(-111)-oriented monoclinic ZrO2 after surface hydroxylation (4.5 × 10¹⁴ OH/cm² in bridging sites), surface Zr atom (bonded to 6 O, and to Cl of the adsorbate; 1.6 Å below the adsorbate-free surface's top heavy atom; one of 2 alike) beside the adsorbed product of the step O-H* + SiCl4 → O-SiCl3* + HCl, adsorption density 0.75 nm⁻² by PBEsol ΔSCF on r2SCAN+rVV10 geometries (remark: its lab check passed, but had no case like this; the product may have lower forms; less sure for a transition metal in a compound) -> zirconium 3d5/2 core-electron binding energy shift (ΔCEBE) from the same level in the substrate -0.01 eV